DFT results

[HSE06] CsBaSiTe₃ in C2/m, #12: calculated minimum direct band gap = 2.71 eV, calculated band-gap energy (incl. SOC) = 2.59 eV